crystal; symmetry; case; theory; mean atomic volume [Å³/atom]
InTbS2; R-3m; -; DFT (PBEsol); 24.5
InAlWO6; P-31c; -2.4% biaxial strain in the (11-20) plane; MACE-MPA-0+D3(BJ) (machine-learned potential); 10.9